Calculated properties

gas-phase dissociative electron attachment e⁻ + SiBr(OMe)3 → Si(OMe)3 + Br⁻ by CCSD(T)//ωB97X-D3(BJ) (remark: not checked against measurements) -> thermochemical onset at 0 K 1.16 eV
gas-phase dissociative ionization e⁻ + PdCpH → PdCp⁺ + H + 2 e⁻ by r2SCAN-D4//ωB97X-D3(BJ) (remark: not checked against measurements) -> thermochemical onset at 0 K 9.34 eV
gas-phase dissociative ionization WOCl4(py) + e⁻ → [WOCl3(py)]⁺ + Cl + 2 e⁻, py: pyridine by r2SCAN-D4//ωB97X-D3(BJ) (remark: not checked against measurements) -> thermochemical onset at 0 K 9.81 eV
gas-phase dissociative electron attachment e⁻ + TeH(OtBu) → Te(OtBu)⁻ + H by B2GP-PLYP-D3(BJ)//ωB97X-D3(BJ) (remark: not checked against measurements) -> thermochemical onset at 0 K 0.73 eV
gas-phase dissociative ionization e⁻ + SiMe2(NMe2) → SiMe2 + NMe2⁺ (rearranged) + 2 e⁻ by CCSD(T)//ωB97X-D3(BJ) (remark: not checked against measurements) -> thermochemical onset at 0 K 8.65 eV
gas-phase dissociative ionization e⁻ + SiCl3(OiPr) → SiCl2(OiPr) + Cl⁺ + 2 e⁻ by CCSD(T)//ωB97X-D3(BJ) (remark: not checked against measurements) -> thermochemical onset at 0 K 17.74 eV
electron-induced heterolytic dissociation Cr(C6H6)(CO)3 → Cr(CO)3⁻ + C6H6⁺ in the gas phase by r2SCAN-D4//ωB97X-D3(BJ) (remark: not checked against measurements; the double hybrid and the other functionals disagree; a ground state's spin is unsure) -> thermochemical onset at 0 K 10.53 eV
electron-induced heterolytic dissociation TiCl4(PH3) → TiCl4⁻ + PH3⁺ in the gas phase by CCSD(T)//ωB97X-D3(BJ) (remark: not checked against measurements; some of this molecule's thresholds have a large triples correction) -> thermochemical onset at 0 K 7.24 eV
gas-phase dissociative electron attachment e⁻ + CrO2(OH)(OtBu) → CrO2(OtBu)⁻ + OH by r2SCAN-D4//ωB97X-D3(BJ) (remark: not checked against measurements; the double hybrid and the other functionals disagree) -> thermochemical onset at 0 K 1.62 eV
gas-phase dissociative ionization e⁻ + MgCp(NEt2) → Mg(NEt2)⁺ (rearranged) + Cp + 2 e⁻ by PBE0-D3(BJ)//ωB97X-D3(BJ) (remark: not checked against measurements) -> thermochemical onset at 0 K 10.13 eV
gas-phase ion-pair formation e⁻ + CoCp(CO)(NMe3) → CoCp(NMe3)⁻ (as loosely held pieces) + CO⁺ + e⁻ by PBE0-D3(BJ)//ωB97X-D3(BJ) (remark: not checked against measurements; a ground state's spin is unsure) -> thermochemical onset at 0 K 15.75 eV
gas-phase dissociative electron attachment e⁻ + PMe2(SiMe3) → PMe(SiMe3) + CH3⁻ by ωB97M-V//ωB97X-D3(BJ) (remark: not checked against measurements) -> thermochemical onset at 0 K 3.03 eV
the gas-phase dissociative ionization e⁻ + Sc(SiMe3)Cl2 → Sc(SiMe3)Cl⁺ (rearranged) + Cl + 2 e⁻ by CCSD(T)//ωB97X-D3(BJ) (remark: not checked against measurements) -> thermochemical onset at 0 K 11.16 eV
gas-phase ion-pair formation e⁻ + Rh(dmae) → Rh⁻ + dmae⁺ (rearranged) + e⁻, dmae: 2-dimethylaminoethoxo by CCSD(T)//ωB97X-D3(BJ) (remark: not checked against measurements; a ground state's spin is unsure; an atom's spin-orbit lowering may be too small) -> thermochemical onset at 0 K 6.95 eV
gas-phase ion-pair formation e⁻ + MoO2(NMe2)2 → MoO2(NMe2)⁻ + NMe2⁺ (rearranged) + e⁻ by PBE0-D3(BJ)//ωB97X-D3(BJ) (remark: not checked against measurements) -> thermochemical onset at 0 K 7.78 eV
the gas-phase dissociative ionization e⁻ + Mg(OiPr)2 → Mg(OiPr) + OiPr⁺ (rearranged) + 2 e⁻ by r2SCAN-D4//ωB97X-D3(BJ) (remark: not checked against measurements) -> thermochemical onset at 0 K 9.51 eV
NCO⁻ formation from Sb(NCO)3 by gas-phase DEA with loss of neutral Sb(NCO)2 by ωB97M-V//ωB97X-D3(BJ) (remark: not checked against measurements) -> thermochemical onset at 0 K -0.13 eV
gas-phase dissociative electron attachment e⁻ + Pt(OH)(Me-amd) → Pt(Me-amd) + OH⁻, Me-amd: N,N'-dimethylacetamidinato by PBE0-D3(BJ)//ωB97X-D3(BJ) (remark: not checked against measurements) -> thermochemical onset at 0 K 2.57 eV
the gas-phase ion-pair formation e⁻ + MoCl4(NMe2) → MoCl4⁻ + NMe2⁺ (rearranged) + e⁻ by ωB97M-V//ωB97X-D3(BJ) (remark: not checked against measurements; far from the other functionals) -> thermochemical onset at 0 K 4.47 eV
the gas-phase dissociative electron attachment e⁻ + W(CO)5(thf) → W(CO)5⁻ + THF, thf: tetrahydrofuran by ωB97M-V//ωB97X-D3(BJ) (remark: not checked against measurements) -> thermochemical onset at 0 K -0.81 eV
dissociative electron attachment to gas-phase Mo(CO)3(NH3) producing Mo(CO)2(NH3)⁻ and CO by CCSD(T)//ωB97X-D3(BJ) (remark: not checked against measurements) -> thermochemical onset at 0 K 1.70 eV
ligand-cation channel of electron-impact ionization of SnF(hmds) vapor, giving rearranged hmds⁺, neutral SnF and 2 e⁻, hmds: bis(trimethylsilyl)amido by ωB97M-V//ωB97X-D3(BJ) (remark: not checked against measurements) -> thermochemical onset at 0 K 9.13 eV
electron-impact fragmentation of HfCl3(O2CH) gas into the positive ion HfCl3⁺ and the negative ion O2CH⁻ by CCSD(T)//ωB97X-D3(BJ) (remark: not checked against measurements) -> thermochemical onset at 0 K 10.01 eV
electron-induced heterolytic dissociation Cr(CO)5(NH3) → Cr(CO)4(NH3)⁻ + CO⁺ in the gas phase by r2SCAN-D4//ωB97X-D3(BJ) (remark: not checked against measurements) -> thermochemical onset at 0 K 14.16 eV
the gas-phase ion-pair formation e⁻ + MoCpH(CO) → MoCpH⁻ + CO⁺ + e⁻ by CCSD(T)//ωB97X-D3(BJ) (remark: not checked against measurements; some of this molecule's thresholds have a large triples correction) -> thermochemical onset at 0 K 14.96 eV
gas-phase dissociative electron attachment e⁻ + ScH(tBu)2 → Sc(tBu)2⁻ + H by PBE0-D3(BJ)//ωB97X-D3(BJ) (remark: not checked against measurements) -> thermochemical onset at 0 K 2.44 eV
reaction Y(NCO)3(g) + e⁻ → Y(NCO)2⁺(g) + NCO(g) + 2e⁻ by CCSD(T)//ωB97X-D3(BJ) (remark: not checked against measurements) -> thermochemical onset at 0 K 11.76 eV
gas-phase dissociative ionization e⁻ + Sb(SiMe3)Cl2 → SbCl2 + SiMe3⁺ + 2 e⁻ by CCSD(T)//ωB97X-D3(BJ) (remark: not checked against measurements) -> thermochemical onset at 0 K 8.80 eV
gas-phase ion-pair formation e⁻ + LaH(NEtMe)2 → La(NEtMe)2⁺ (rearranged) + H⁻ + e⁻ by PBE0-D3(BJ)//ωB97X-D3(BJ) (remark: not checked against measurements) -> thermochemical onset at 0 K 6.68 eV
gas-phase ion-pair formation e⁻ + Sc(OH)(OiPr)2 → Sc(OiPr)2⁺ + OH⁻ + e⁻ by B2GP-PLYP-D3(BJ)//ωB97X-D3(BJ) (remark: not checked against measurements) -> thermochemical onset at 0 K 9.21 eV
gas-phase dissociative ionization e⁻ + Sn(iPr)(NMe2)3 → Sn(iPr)(NMe2)2 + NMe2⁺ (rearranged) + 2 e⁻ by PBE0-D3(BJ)//ωB97X-D3(BJ) (remark: not checked against measurements) -> thermochemical onset at 0 K 8.21 eV
gas-phase dissociative electron attachment e⁻ + Ti(CH2Ph)Cl3 → Ti(CH2Ph)Cl2 + Cl⁻ by PBE0-D3(BJ)//ωB97X-D3(BJ) (remark: not checked against measurements) -> thermochemical onset at 0 K 0.30 eV